DFT results

Calculations on the fluorinated rutile GeO2(110) surface (5.6 terminal and 5.6 bridging F per nm²) after adsorption of 3.7 HF per nm² (1.07 nm² cell) with r2SCAN+rVV10 (remark: a rebuilt layer, which a real surface needn't reach; from a provisional projection; sensitive to the slab's thickness) yield a ⟨ICOHP⟩ of intact O–Ge back bonds, before modification, surface O sites taking up 1 added H of -5.55 eV and an average O-Ge back-bond ICOHP after surface modification (unbroken bonds, surface O with 1 added H) of -5.51 eV.
Calculations on dimerized Si0.5Ge0.5(100) (2×1) with one Cl at each end of every dimer, after O adsorption at an areal density of 6.5 atoms per nm² (1.23 nm² cell) with r2SCAN+rVV10 (remark: a rebuilt layer, which a real surface needn't reach; from a provisional projection; one random arrangement of the alloy) yield a pre-modification ⟨ICOHP(Si–Ge)⟩ over unbroken backbonds of outward-displaced surface Si coordinated by 3 added O of -5.36 eV and a mean ICOHP of unbroken Si–Ge backbonds after surface modification (lifted surface Si bound to 3 added O) of -5.73 eV.